compound	space group	case	theory	remark	result
(110) Rb₂TeO₂F₄ surface	C2/m	15.6-Å-thick slab	DFT (r2SCAN)	-	electron affinity (EA) 2.03 eV
HfMoSn₂Se₈	-	Ga_Sn in a sheet, 1 out of 6	DFT (PBEsol)	doubtful: the cells may differ in a second way, such as a distortion that only some of them made, so their differences needn't come from the stated change	density of states within about 0.4 eV of the Fermi energy 0.400 states/eV per atom
(100) Zn₂SnGeAs₄ surface	I-4	11.5-Å-thick slab	r2SCAN+D3(BJ)	-	electron affinity (EA) 4.61 eV
Nb₂MnPd₉	P4/mmm	neutral Mn_Pd (site 3 of 4), vs. pure elements, 24 atoms/cell	SevenNet-l3i5 (machine-learned potential)	-	ΔE_f 0.57 eV
Pt2STe3	C2/m	sheet, 1 layer	r2SCAN+D3(BJ)	-	heat of formation -0.29 eV/atom
ScHfAl4	F-43m	neutral Sc-on-Al antisite, 48-atom cell	AM05	-	density of states within about 0.4 eV of the Fermi energy 0.485 states/eV per atom
SiN₂	Pa-3	Se_N, 1 out of 16	DFT (PBEsol)	-	net μ_spin per cell 1 Bohr magnetons; maximum local spin moment 0.282 Bohr magnetons
(001) LiAs surface	P2₁/c	9.4-Å-thick slab	hybrid DFT (HSE06)	-	theoretical smallest valence-to-conduction band gap at the same k-point 1.976 eV
Ba₂ZrFeO₆	Fm-3m	Rb_Ba, 1 out of 6	hybrid DFT (HSE06)	doubtful: the run may have ended in a false, metastable or unconverged electronic or spin state	net μ_spin per cell 7 Bohr magnetons; maximum local spin moment 2.313 Bohr magnetons
HfTiTa₂Cr₂	C2/m	-	PBEsol+DMFT	-	theoretical bandgap energy 0.00 eV
MgZn₇S₅Se₃	P3m1	neutral Vac_Se (site 2 of 3), vs. pure elements, 48 atoms/cell	DFT-LDA	doubtful: it includes the strain energy of another functional's geometry	ΔE_f 3.64 eV
Ni₉AgAu₂C₃	P-3m1	-	DFT (r2SCAN)	doubtful	V/N 11.1 Å^3/atom
Ca₂Pd₃Pt₃Al₄	Cmmm	-	DFT (PBEsol)	-	V/N 17.4 Å^3/atom
(10-10) PdNi₂Au₃Sn₆ surface	P-3m1	7.1-Å-thick slab	hybrid DFT (HSE06)	-	theoretical bandgap energy 0.00 eV
MgCd4O5	-	(001) film, about 9 Å thick, with Ca for the outermost Cd	hybrid DFT (HSE06)	-	electron affinity (EA) 1.79 eV
Fe₃GaAl	R-3m	-	DFT (PBEsol)	-	heat of formation -0.16 eV/atom
CoPtNi₂Al₄	P4mm	Ir_Co, 1 out of 4	DFT (r2SCAN)	doubtful: it includes the strain energy of another functional's geometry	substitution energy E_sub -0.85 eV
AgCrTiS₄	I2₁2₁2₁	Sb_Ti, 1 out of 4	DFT (PBEsol)	doubtful	net μ_spin per cell 11 Bohr magnetons
Zn2NBr	Pna21	(100) surface, 9.3 Å film	DFT (PBEsol)	-	electron affinity (EA) 4.05 eV
CaZnGe₂N₄	I-4	-	DFT (PBEsol)	-	elastic Debye temperature θ_D 472.1 K
FeCo₄Ga₃	P4/mmm	Cu_Fe, 1 out of 4	PET-OMat-S (machine-learned potential)	-	substitution energy E_sub 0.64 eV
TaW₂Mo	Imm2	neutral W_Mo, vs. pure elements, 36 atoms/cell	DFT (PBEsol)	-	ΔE_f 0.03 eV
(010) La₃Ni₃Ge₂ surface	Cmcm	10.3-Å-thick slab	DFT (r2SCAN)	-	density of states within about 0.2 eV of the Fermi energy 0.674 states/eV per atom
Mg₂Rh	P-62m	-	PET-OMat-S (machine-learned potential)	-	heat of formation -0.36 eV/atom
HMnNiO3	Cmc21	Ag substituting for Mn, 1 in 4	hybrid DFT (HSE06)	-	unit cell dimension a 2.882 angstrom; b lattice parameter 14.68 angstrom; c 5.318 angstrom; avg. dopant–NN distance (5 neighbors) 2.116 angstrom; relative change in mean atomic volume 2.167 %
MgZrGa₂	P4/mmm	Zn_Ga, 1 out of 16	DFT (PBEsol)	-	density of states within about 0.4 eV of the Fermi energy 0.314 states/eV per atom
(010) AgInHfS₃ surface	Cmcm	7.5-Å-thick slab	rMS-RPBEl	-	IP 4.52 eV
(100) LiBaGaP₂ surface	C2/m	5.4-Å-thick slab	DFT-LDA	-	IP 3.88 eV
NaAg₂PS₄	I-42m	neutral Vac_Ag, vs. pure elements, 32 atoms/cell	hybrid DFT (HSE06)	doubtful: it includes the strain energy of another functional's geometry	ΔE_f 1.30 eV
(100) Ga₂AlAs₃ surface	C2	18.0-Å-thick slab	hybrid DFT (HSE06)	-	electron affinity (EA) 3.93 eV
B1 InP	-	-	BEEF-vdW	-	density of states within about 0.4 eV of the Fermi energy 0.482 states/eV per atom
(111) L12 Fe₃Ge surface	-	4.2-Å-thick slab	DFT (PBEsol)	-	magnetic moment 1.70 μB/atom